Simulation summary

zinc-blende ZnS, Si substituting for Zn (Si(Zn))
functional: r2SCAN with HSE06 band edges
remark: such peaks were too low in GaN
PL peak position for radiative hole capture by the 0 charge state: 0.89 eV

zircon (ZrSiO4), Ge substituting for Zr (Ge(Zr))
functional: r2SCAN with HSE06 band edges
remark: such peaks were too low in GaN
PL peak position for radiative hole capture by the -2 charge state: 2.76 eV

ordered PbZr0.5Ti0.5O3 (R3m), Fe substituting for Zr (Fe(Zr))
functional: r2SCAN with HSE06 band edges
remark: such peaks were too low in GaN; this method missed its lab check on levels
PL peak position for radiative hole capture by the -2 charge state: 1.95 eV

cristobalite-like GeSe2 (I-42d), Co substituting for Ge (Co(Ge))
functional: r2SCAN+rVV10 with HSE06 band edges
remark: such peaks were too low in GaN; this method missed its lab check on levels
PL peak position for radiative hole capture by the -2 charge state: 1.31 eV

YAG (Y3Al5O12) (Ia-3d), Sc substituting for Y (Sc(Y))
functional: r2SCAN with HSE06 band edges + a polaron self-interaction correction
remark: such peaks were too low in GaN
PL peak position for radiative electron capture by the +1 charge state: 3.82 eV

rhombohedral BaTiO3 (R3m), P substituting for O (P(O))
functional: r2SCAN with HSE06 band edges
remark: such peaks were too low in GaN; this method missed its lab check on levels
PL peak position for radiative hole capture by the -1 charge state: 1.83 eV

ordered Mg0.5Zn0.5O (Pmc21), Au interstitial (Au(i)), ordered alloy
functional: r2SCAN with HSE06 band edges
remark: a lower state may be missing; an unsure finite-size correction; such peaks were too low in GaN
PL peak position for radiative electron capture by the +2 charge state: 2.53 eV

3R-MoS2 (R3m), Ce substituting for Mo (Ce(Mo))
functional: r2SCAN+rVV10 with HSE06 band edges
remark: such peaks were too low in GaN; not checked against measurements
PL peak position for radiative electron capture by the -1 charge state: 0.87 eV

ordered Mg0.75Cd0.25Te (P-43m), Ge substituting for Te (Ge(Te)), ordered alloy
functional: r2SCAN+rVV10 with HSE06 band edges
remark: such peaks were too low in GaN
PL peak position for radiative hole capture by the -1 charge state: 1.02 eV

ordered AlSb0.125As0.875 (F-43m), Fe interstitial (Fe(i)), ordered alloy
functional: r2SCAN with HSE06 band edges
remark: a lower state may be missing; such peaks were too low in GaN
PL peak position for radiative hole capture by the 0 charge state: 1.05 eV

ordered Mg0.25Zn0.75Se (P-43m), Ni substituting for Mg (Ni(Mg)), ordered alloy
functional: r2SCAN with HSE06 band edges
remark: such peaks were too low in GaN; this method missed its lab check on levels
PL peak position for radiative hole capture by the -1 charge state: 1.81 eV

ordered AlSb0.75As0.25 (P-43m), F substituting for As (F(As)), ordered alloy
functional: r2SCAN+rVV10 with HSE06 band edges
remark: such peaks were too low in GaN
PL peak position for radiative electron capture by the +2 charge state: 0.58 eV

cubic CdTe, Pb substituting for Cd (Pb(Cd))
functional: r2SCAN+rVV10 with HSE06 band edges
remark: such peaks were too low in GaN
PL peak position for radiative electron capture by the +1 charge state: 0.84 eV

YAl3N4 (Cm), Li substituting for Y (Li(Y)), ordered alloy
functional: r2SCAN with HSE06 band edges
remark: not converged with the cell's size; such peaks were too low in GaN
PL peak position for radiative hole capture by the -1 charge state: 0.78 eV

2H-MoSe2, Au substituting for Mo (Au(Mo))
functional: r2SCAN+rVV10 with HSE06 band edges
remark: such peaks were too low in GaN
PL peak position for radiative hole capture by the -1 charge state: 0.66 eV

rhombohedral LiNbO3 (R3c), Fe substituting for Li (Fe(Li))
functional: r2SCAN with HSE06 band edges
remark: such peaks were too low in GaN; this method missed its lab check on levels
PL peak position for radiative hole capture by the +1 charge state: 2.52 eV